Simulation summary

| formula | system | theory | remark | result |
|---|---|---|---|---|
| amorphous In-Ga-Zn oxide (In:Ga:Zn = 4:1:1) | Zn atom (bonded to 4 O; 2.33 Å from the defect) at interstitial H (charge +1; as a hydroxyl; nearest metals Zn at 2.3 Å, Ga at 2.5 Å, In at 2.6 Å, In at 3.4 Å and In at 3.4 Å) | HSE06 on r²SCAN geometries | such values missed their lab check; a learned potential made the glass; includes a lasting rearrangement of the glass | QCC C_Q for Zn-67 30.6 MHz |
| amorphous In-Ga-Zn oxide (In:Ga:Zn = 2:1:3) | Zn atom (bonded to 4 O; 2.87 Å from the defect) at an O vacancy holding two H (charge +2; as one H on metal and a hydroxyl; the missing O was bonded to 3 In and 1 Zn; nearest metals In at 2.0 Å, Zn at 2.3 Å, In at 2.4 Å, In at 2.8 Å and Zn at 2.8 Å) | DFT (r2SCAN) | such values missed their lab check; a learned potential made the glass; the sign means little, as η is near 1 | QCC C_Q for Zn-67 22.6 MHz; asymmetry ηQ of the quadrupole coupling tensor 0.96 |
| amorphous Ga-Zn-O with Ga:Zn = 2:1 | Zn atom (bonded to 5 O; 3.62 Å from the defect) at interstitial H (charge +1; as a hydroxyl; nearest metals Ga at 2.5 Å, Ga at 2.6 Å, Ga at 2.7 Å, Zn at 2.9 Å and Ga at 2.9 Å) | LAK on r²SCAN geometries | such values missed their lab check; a learned potential made the glass; includes a lasting rearrangement of the glass; the sign means little, as η is near 1 | QCC C_Q for Zn-67 -25.9 MHz |
| a-InGaZnO (In:Ga:Zn = 1:3:6) | Zn atom (bonded to 4 O; to 5 O without the defect; 3.91 Å from the defect) at two interstitial H from a split H2 (charge 0; as one H on metal and a hydroxyl; the metals nearest to either H are Zn at 1.7 Å, Zn at 1.8 Å, Ga at 2.3 Å, Zn at 2.5 Å and In at 2.7 Å) | LAK on r²SCAN geometries | such values missed their lab check; a learned potential made the glass | QCC C_Q for Zn-67 48.6 MHz |